Calculated properties

[DFT-HSE06] Sc2InC in R3m: E_f = -0.67 eV atom⁻¹